When a freestanding (101)-oriented HfO2 thin film 6 cation layers thick, cut from the ferroelectric orthorhombic Pca2_1 phase (polarization along c, 1 OH⁻ adsorbed on the positive surface and 1 H⁺ on the negative surface per 36 Å² cell) is calculated with one-shot HSE06 on r2SCAN+rVV10 orbitals and geometries (remark: this method missed its lab check; sensitive to the arrangement of H; the k-mesh can miss a band edge), the ionization energy (IE) from the bulk VBM at the face with positive polarization charge is 7.13 eV and the bulk-based ionization potential (IP) of the negative polar face is 7.01 eV.

When the gas-phase dissociative ionization e⁻ + SeMe(vinyl) → Se(vinyl)⁺ (rearranged) + CH3 + 2 e⁻ is calculated with CCSD(T)//ωB97X-D3(BJ) (remark: not checked against measurements; a ground state's spin is unsure), the thermochemical onset at 0 K is 11.05 eV.

We ran scalar-relativistic r2SCAN on a two-atom system of uncharged F and Na in free space (for the lowest-energy unrestricted determinant found) and found that its total spin squared ⟨S²⟩ at an interatomic distance of 0.8 Å is 0.00, its total spin squared ⟨S²⟩ at an interatomic distance of 0.9 Å is 0.00, its total spin squared ⟨S²⟩ at an interatomic distance of 1 Å is 0.70, its total spin squared ⟨S²⟩ at an interatomic distance of 1.1 Å is 0.15, its total spin squared ⟨S²⟩ at an interatomic distance of 1.2 Å is 0.00 and its total spin squared ⟨S²⟩ at an interatomic distance of 1.3 Å is 0.00.

We ran r2SCAN on HSE06 geometries on Li on Zn's site next to N on O's site in InGaZnO4 (P2/m) (Ga and Zn ordered in rows, charge +1, spin 1/2, on the O site with 2 Ga and 2 Zn at a mean 2.03 Å, about C1 symmetry, nucleus: O with 1 N at 1.35 Å and 1 In at 2.16 Å, 1.35 Å from the atom with the most spin) (remark: this charge is never the stable one; in a test radical the isotropic part was over 25% off the all-electron value) and found that its ¹⁷O isotropic hyperfine coupling constant is -50.8 MHz and its electron–nuclear dipolar coupling constant T for ¹⁷O (A∥ = A_iso + 2T) is -59.5 MHz.